Calculated properties

| crystal | symmetry | case | theory | remark | highest zone-center phonon frequency [cm-1] |
|---|---|---|---|---|---|
| Hg7 Se6 Te1 | No. 160 | at 2 GPa | SevenNet-0+D3(BJ) (machine-learned potential) | without LO-TO splitting | 184 |